DFT results

| formula | symmetry | system | theory | remark | result |
|---|---|---|---|---|---|
| HfSiO4 | I41/amd | Mn on Hf's site, net spin 3 μB at charge 0 and 4 μB at charge -1 | r²SCAN | such values missed their lab check | effective vibrational quantum ħΩ at charge 0 along the generalized coordinate Q between charge states 0 and -1 41 meV; lattice relaxation energy in charge state -1, starting from the relaxed structure of charge state 0 1.27 eV; Huang–Rhys factor on the q = -1 potential energy surface, starting from the q = 0 structure 35; effective vibrational quantum ħΩ at charge -1 along the generalized coordinate Q between charge states 0 and -1 30 meV; emission FWHM at 0 K for electron capture in charge state 0 0.62 eV |
| monoclinic HfO2 | - | Mg on the Hf site complexed with the H interstitial, net spin 1 μB at charge 0 and 0 μB at charge -1 | DD-r2SCAN | one charge is never the lowest (negative U); such values missed their lab check | effective vibrational quantum ħΩ at charge 0 along the generalized coordinate Q between charge states 0 and -1 28 meV; lattice relaxation energy in charge state -1, starting from the relaxed structure of charge state 0 1.66 eV; Huang–Rhys factor on the q = -1 potential energy surface, starting from the q = 0 structure 48; effective vibrational quantum ħΩ at charge -1 along the generalized coordinate Q between charge states 0 and -1 31 meV; emission FWHM at 0 K for electron capture in charge state 0 0.60 eV |
| zinc blende GaAs | - | C on the As site complexed with the As vacancy, net spin 1 μB at charge +1 and 0 μB at charge 0 | HSE | one charge is never the lowest (negative U); one vibration describes it poorly; such values missed their lab check | effective vibrational quantum ħΩ at charge +1 along the generalized coordinate Q between charge states +1 and 0 9 meV; Huang–Rhys factor on the q = 0 potential energy surface, starting from the q = +1 structure 55; effective vibrational quantum ħΩ at charge 0 along the generalized coordinate Q between charge states +1 and 0 13 meV; emission FWHM at 0 K for electron capture in charge state +1 0.13 eV |
| rutile GeO2 | - | N on the O site, net spin 1 μB at charge +2 and 0 μB at charge +1, in a metastable form at charge +2 | r²SCAN | one charge is never the lowest (negative U); one charge would lose its carrier to a band; such values missed their lab check | effective vibrational quantum ħΩ at charge +2 along the generalized coordinate Q between charge states +2 and +1 35 meV; lattice relaxation energy in charge state +1, starting from the relaxed structure of charge state +2 2.02 eV; Huang–Rhys factor on the q = +1 potential energy surface, starting from the q = +2 structure 36; effective vibrational quantum ħΩ at charge +1 along the generalized coordinate Q between charge states +2 and +1 51 meV; emission FWHM at 0 K for electron capture in charge state +2 0.68 eV |
| wurtzite GaN | P63mc, #186 | Ca on the Ga site complexed with P on the N site, net spin 0 μB at charge +3 and 1 μB at charge +2, in a metastable form at charge +2 | r²SCAN | it has rearranged away from the named sites; one charge is never the lowest (negative U); the same atoms are lower as another defect; one vibration describes it poorly; such values missed their lab check | effective vibrational quantum ħΩ at charge +3 along the generalized coordinate Q between charge states +3 and +2 41 meV; effective vibrational quantum ħΩ at charge +2 along the generalized coordinate Q between charge states +3 and +2 36 meV |
| diamond cubic Si | Fd-3m | Zn on Si's site next to interstitial F, net spin 2 μB at charge +1 and 1 μB at charge 0 | r²SCAN | the spin is unsure; one charge would lose its carrier to a band; such values missed their lab check | effective vibrational quantum ħΩ at charge +1 along the generalized coordinate Q between charge states +1 and 0 11 meV; lattice relaxation energy in charge state 0, starting from the relaxed structure of charge state +1 0.08 eV; Huang–Rhys factor on the q = 0 potential energy surface, starting from the q = +1 structure 6.1; effective vibrational quantum ħΩ at charge 0 along the generalized coordinate Q between charge states +1 and 0 14 meV |
| indium gallium zinc oxide (InGaZnO4) | P2/m, #10 | Li on the Zn site complexed with Sn on the In site, with its cations ordered, on the In site with 6 O neighbours at a mean 2.19 Å, net spin 2 μB at charge +2 and 1 μB at charge +1 | DD-r2SCAN | the pair isn't bound at some charges; such values missed their lab check | effective vibrational quantum ħΩ at charge +2 along the generalized coordinate Q between charge states +2 and +1 29 meV; lattice relaxation energy in charge state +1, starting from the relaxed structure of charge state +2 1.33 eV; Huang–Rhys factor on the q = +1 potential energy surface, starting from the q = +2 structure 36; effective vibrational quantum ħΩ at charge +1 along the generalized coordinate Q between charge states +2 and +1 33 meV; emission FWHM at 0 K for electron capture in charge state +2 0.54 eV |